{"compound": "diamond cubic Si", "space_group": "Fd-3m", "system": "Au on Si's site next to interstitial H, charge 0, spin 1, about Cs symmetry, nucleus: Si with 3 Si at 2.33 to 2.35 Å and 1 Au at 2.48 Å, 2.48 Å from the atom with the most spin, mean of 2 alike", "method": "PBEsol on HSE06 geometries", "remark": "the ground state is unsure; the isotropic part lacks core polarization", "A_iso(²⁹Si) [MHz]": -44.3, "²⁹Si anisotropic HFCC A_aniso (A∥ = A_iso + 2A_aniso) [MHz]": -12.8}